DFT results

Experiment gives BaB6 (Pm-3m) a Debye temperature of 824 K. r2SCAN meta-GGA gives BaB6 (space group Pm-3m) a longitudinal wave speed c_L in a polycrystal of 8.802 km/s, a polycrystalline transverse sound velocity of 5.670 km/s and an elastic Debye temperature θ_D of 830.7 K.

Tersoff (force field) predicts that Si2C3 (space group No. 12) (-1% [100] uniaxial strain) (remark: doubtful: it relaxed to a cell whose proportions differ from the given one's by over 8%) has a strain energy per atom of 74.62 meV atom⁻¹ and a σ_uniaxial (tensile > 0) of -0.671 GPa.